Calculated properties

| Crystal | Symmetry | Case | Theory | Remark | Isotope shift of the harmonic wavenumber (¹⁸O in place of ¹⁶O at both of the defect's O) [cm-1] | Isotope shift of the harmonic wavenumber (¹⁸O in place of ¹⁶O at an O 1.50 Å from the defect's O) [cm-1] |
|---|---|---|---|---|---|---|
| monoclinic InGaZnO₄ (indium gallium zinc oxide) | P2/m | O–O defect pair (Oᵢ–Oᵢ), Ga and Zn ordered in rows, charge -2, C1 symmetry, local vibrational mode: the highest of 2, mainly a stretch of O-O | r2SCAN | its lab check passed, but had no case like this; the structure may be metastable in r2SCAN; may depend on the cell's size and k-points | -25.1 | -23.6 |